Calculated properties

formula, system, theory, remark, result
β-ZrF4(100) with one added ZrF4 unit, "reaction Zr(CH3COO)3* + F* + CH3COOH(g) → Zr(CH3COO)4* + HF(g) at the added Zr atom (originally bonded to 6 F), 1.54 nm² cell", rev-vdW-DF2//r²SCAN+rVV10, not checked against measurements; a state may be metastable; crowded by its periodic images, energy of reaction for ligand uptake 0.18 eV
non-crystalline Ga-Zn oxide of metal composition Ga:Zn = 1:5, "O atom (bonded to 1 Ga and 3 Zn; 3.12 Å from the defect) at an O vacancy holding one H (charge -1; as H on metal; the missing O was bonded to 2 Ga and 1 Zn; nearest metals Ga at 1.4 Å, Ga at 1.6 Å, Zn at 1.7 Å, Zn at 3.2 Å and Zn at 3.3 Å)", r2SCAN meta-GGA, "not checked against measurements; a learned potential made the glass; it may ionize in a larger cell; metals trap two of the electrons, and in HSE06 such forms are almost never as stable as charge +1; without the cell's charged background, about 0.2 eV higher per unit of positive charge; with the core hole its sign may differ", "initial-state O 1s core-level shift (CLS) from the mean O binding energy in the defect-free film -0.08 eV; O 1s binding energy shift in the initial-state approximation, relative to the same atom without the defect -0.32 eV"
A-La2O3, "defect pair of a substitutional strontium impurity at the lanthanum site and a substitutional nitrogen impurity at the oxygen site, charge +3, at a 4-fold site of O, C1 but nearly Cs symmetry, local vibrational mode: the 2nd highest of 3, an asymmetric O-N-O stretch", RPBE at r²SCAN's lattice, "its lab check passed, but had no case like this", mode frequency (harmonic) 856 cm-1
"Mg-doped Ge (Fd-3m, 3.4×10²⁰ cm⁻³, 0.781 at.% substitutional Mg)", "periodic arrangement of neutral dopant atoms, undoped bulk r2SCAN cell dimensions, without spin-orbit coupling, E_CBM evaluated at L", r2SCAN meta-GGA, the same calculation in HSE06 missed its lab check; the band edge that is followed isn't the host's outermost in this method, "calculated shift in band-gap energy when the undoped host is given as many holes, balanced by a uniform negative background charge 0.008 eV"
β-Si3N4(0001) with 6.0 NH2 and 6.0 NH per nm², "etch step (*N)SiF3 + H(g) → *N• + SiHF3(g) (H• breaking the last Si-N back bond, from the Si side; once the site has reacted with 2 HF), 1.50 nm² cell", rev-vdW-DF2//r²SCAN+rVV10, not checked against measurements, adsorption energy E_ads before reaction (negative = exothermic) -0.15 eV; ΣE(isolated products) − ΣE(isolated reactants) 0.43 eV; ΔE_rxn from isolated reactants to adsorbed products (before desorption) 0.12 eV; desorption energy of the gas-phase product 0.31 eV
α-cristobalite SiO2(101) surface with 4.9 single silanol groups per nm², "band of the symmetric Hf-O stretch of O bonded to two Hf (mixed with the symmetric Hf-O stretch of OH bonded to two Hf; one mode per cell) at the reacting site after the step Hf-O-H* + HfCl4 → Hf-O-HfCl3* + HCl (earlier: HfCl4 binds at O-H and loses Cl as HCl, then H2O replaces the grafted group's Cl with OH, releasing HCl (three times)), cell covering 1.6 square nanometres", rev-vdW-DF2, the product may have lower forms, mean bond distance of the stretching bonds 1.963 Å
"H-capped diamond(111), each top C atom bonded to exactly one H", "ordered monolayer of the alkyne C12H5F17 (C-H* + R-C≡CH → C-CH=CHR*, R = 1H,1H,2H,2H-perfluorodecyl), 3.04 × 10¹⁴ molecules/cm², 1 per cell", rev-vdW-DF2, -, number of gauche defects in the tails 0 per cell; average number of molecule–surface bonds 1 per molecule; bond length from the molecule's C to the surface's C 1.53 Å
reaction HI* → H* + I* on Mo(110) precovered with 1.1 PhMe per nm², 1.75 nm² of surface per periodic cell, harmonic transition-state theory on rev-vdW-DF2, this method missed its lab check on clean surfaces' barriers; any barrier to entering the layer is left out, "log10 of the reactive uptake coefficient at 300 °C, excluding site blocking by the layer 0.0"